Computed values

formula  space group  system  theory  remark  surface energy [J/m2]
Ag$_{3}$Cu$_{4}$ (11$\bar{2}$0)  R$\bar{3}$m  6.8 Å thick film  LDA (VWN)  doubtful: it includes the strain energy of another functional's geometry  1.49
γ-copper monoiodide (1 1 0)  -  6.3 Å thick film  BLYP  -  0.06
Ba$_{5}$Bi$_{2}$O$_{2}$ (0 1 0)  C2/m  5.5 Å thick film  HSE06  -  0.37
gallium orthovanadate (0 0 1)  C2/m  18.6 Å thick film  PBEsol  -  0.38
VMoP2  P-3m1  (10-10) surface, 5.4 Å film  PBEsol  -  1.92
FSeZn (1 0 0)  C2  13.6 Å thick film  r2SCAN  -  0.37
ScZn$_{5}$Zr$_{2}$ (1 0 0)  I4/mmm  11.1 Å thick film  LDA  doubtful: it includes the strain energy of another functional's geometry  1.99
AlBaGa (1 0 0)  P4/nmm  11.1 Å thick film  HSE06  doubtful: it includes the strain energy of another functional's geometry  0.71
OTi$_{3}$Zn$_{2}$ (0 0 1)  P4$_{1}$32  6.7 Å thick film  HSE06  doubtful: it includes the strain energy of another functional's geometry  2.02
Ag$_{3}$Al$_{5}$ (1 1 0)  P4/mmm  8.1 Å thick film  r2SCAN  -  1.07
AlZr$_{4}$ (1 1 0)  I4/m  14.9 Å thick film  r2SCAN  -  2.07
Ag$_{2}$CuInS$_{4}$ (1 0 0)  I$\bar{4}$  14.0 Å thick film  LDA  doubtful: it includes the strain energy of another functional's geometry  0.60